DFT results

PBE0-D3(BJ)//ωB97X-D3(BJ) predicts that the pre-reactive complex in the gas-phase reaction of HfI4 with Si(NH2)3 to give HfI3 and SiI(NH2)3 (doublet; second reactant: a molecular model of a K centre, which is a threefold Si with an unpaired electron; surface modeled: silicon nitride) (remark: not checked against measurements; strong spin-orbit coupling is left out) has a ΔH(298 K) relative to separated reactants of -147.8 kJ/mol.
ωB97M-V//ωB97X-D3(BJ) gives gas-phase fragmentation of the IrF3(OH)⁻ anion to F⁻ and neutral IrF2(OH) (remark: not checked against measurements) an energy change on dissociation at 0 K of 4.27 eV.
PBEsol ΔSCF on r2SCAN+rVV10 geometries predicts that an O atom (in C3H8AlO2; bonded to H and Al) of the adsorbed product of the step O-AlMe(OiPr)* + H2O → O-Al(OH)(OiPr)* + CH4 (earlier: AlMe2(OiPr) monomer binds at O-H and loses Me as CH4) on (101)-oriented α-cristobalite SiO2 with a single-silanol surface concentration of 4.9 × 10¹⁴ cm⁻² (coverage 0.61 per nm²) (remark: its lab check passed, but had no case like this; the product may have lower forms) has a BE(O 1s) relative to E_vac of the surface prior to adsorption (single-line experimental calibration) of 537.30 eV and a XPS chemical shift of O 1s from the substrate component of -0.64 eV.
LAK on r2SCAN geometries gives an O atom (bonded to 1 In, 1 Ga and 1 Zn at 1.82 to 2.05 Å) in amorphous In-Ga-Zn-O (In:Ga:Zn = 3:1:2) (defect-free, quenched sample 5) (remark: such values missed their lab check; a learned potential made the glass) a ¹⁷O quadrupole coupling C_Q (eQV_zz/h) of 5.08 MHz.